Computed values

* Sc5Rh in Cmcm: DFT-PBE magnetic moment 0.00 μB per atom